DFT results

- SrPt2ZnGe, (100)-oriented film, around 9 Å in thickness, indices relative to the ordered structure's axes, outermost Pt exchanged for Ir: PBEsol work function 3.9 eV
- Nb2Ru6B [Fm-3m], (111) surface, 18.2 Å film: BEEF-vdW work function 5.1 eV